Within r²SCAN+D4, h-W2N3 is found to have a volume of 11.2 Å³/atom.